First-principles data

r2SCAN meta-GGA gives CoZn2Al6 [P-62m] a site moments (Co) of 0.55 μB. r2SCAN meta-GGA gives tetranickel nitride [Pm-3m] a site moments (N) of 0.07 μB. r2SCAN+rVV10 predicts that C14H12CoN2O10 [P-1] has a site moments (N) of 0.03 μB and a site moments (Co) of 2.60 μB. r2SCAN+U gives Ac3CoO6 [Cmc21] a site moments (Co) of 2.79 μB.